Task: estimate the r2SCAN+rVV10 result for the reaction O-SiH3* + NH2 → O-SiH2* + NH3 (hydrogen abstraction by a radical; following O-H* + SiH3(NiPr2) → O-SiH3* + HNiPr2; the grafted Si is bonded to one O of the surface) on α-cristobalite SiO2(101) with 4.9 single silanols per nm² (1.63 nm² cell) (remark: charges from the smooth valence density).
Answer: Bader charge of the reacting Si atom at the transition state 2.69 e, Bader charge of the reacting H atom at the transition state -0.44 e and Bader charge of the reacting N atom at the transition state -0.99 e